DFT results

According to DFT-r2SCAN, Li₃Pt (Pm-3m) has a formation energy from the elements of -0.36 eV atom⁻¹.
At the r2SCANh level, BaSrTiTcO₆ (F-43m) shows a formation energy from the elements of -2.96 eV atom⁻¹.
At the DFT-r2SCAN level, KTlI2 (I41/amd) shows a formation energy from the elements of -1.23 eV atom⁻¹.
At the DFT-r2SCAN level, Ga₃O₃(BO₃) (P6₃/m) shows a formation energy from the elements of -2.18 eV atom⁻¹.
According to r2SCAN+rVV10, IrTeI (P-3m1) has a formation energy from the elements of -0.21 eV atom⁻¹.
According to DFT-r2SCAN, CsTlTe₂ (I-4m2) has a formation energy from the elements of -0.66 eV atom⁻¹.
According to DFT-r2SCAN, LiSrAlP₂ (I-4m2) has a formation energy from the elements of -1.02 eV atom⁻¹.
At the r2SCAN+D3 level, NaOH (I4₁md) shows a formation energy from the elements of -1.44 eV atom⁻¹. Experimentally, NaOH (Cmcm) has a formation enthalpy of -427 kJ/mol (298 K).